First-principles data

| crystal | system | method | remark | result |
|---|---|---|---|---|
| dissociation of adsorbed Ti(NH2)Br into adsorbed Ti(NH2) and Br on the N/Ti-terminated TiN(100) surface | - | optB88-vdW//rev-vdW-DF2 | this method puts whole depositions too far uphill | reaction energy at infinite separation of the adsorbed species 1.51 eV |
| hydroxylated rutile SnO2(110) with terminal OH at 4.7 nm⁻² and bridging OH at 4.7 nm⁻² | reaction O-H* + (O)2Sn(NMe2)2* → (O)3Sn(NMe2)* + HNMe2 (later ligand exchange; following O-H* + Sn(NMe2)4 → O-Sn(NMe2)3* + HNMe2 and then O-H* + O-Sn(NMe2)3* → (O)2Sn(NMe2)2* + HNMe2; the grafted Sn is bonded to two O of the surface), lateral cell area of 1.29 nm² | HSE06-D3(BJ)//r²SCAN+rVV10 | not checked against measurements; sensitive to the slab's thickness; the proton has already passed before the step; the starting fragment isn't quite the equation's | reaction energy with products at infinite separation 1.96 eV; reaction energy to separated products at the most favourable site found 1.07 eV |